Calculated properties

According to mBEEF, a (100) film of HfTa2Al2 (about 11 Å thick (on the ordered crystal's own axes), with In for the outermost Al) has a DOS within ~0.2 eV of EF of 0.919 states/eV per atom. At the r2SCAN level, ordered In0.5Ga0.5P0.5Sb0.5 (I2_12_12_1) shows a lattice parameter along the a axis of 5.989 Å, a lattice parameter b of 6.009 Å and a lattice parameter c of 12.01 Å. According to PBEsol, a (11-20)-oriented film of ZnSnSbBi (thickness t ≈ 9 Å (ordered-cell indices), As substitution at the outermost Bi sites) has a mean distance to the closest neighbouring atom of 2.614 Å, a thickness excluding van der Waals radii of 7.064 Å and a nearest-neighbor distance between a substituted site and the rest of the film of 2.435 Å. At the HSE06+D3 level, NbV3O10 (Pm) shows a calculated bandgap of 3.01 eV.